Calculated properties

## monolayer SnS2 on a polar monolayer of CuGaP2Se6, √3×√3 on 1×1 cells, rotated by 30°, the polar layer strained to fit, the polar layer's dipole towards SnS2, which lies on its side with the Cu
optB86b-vdW results
remark: not checked against measurements
change in electrostatic potential from the vacuum below to the vacuum above: 0.036 V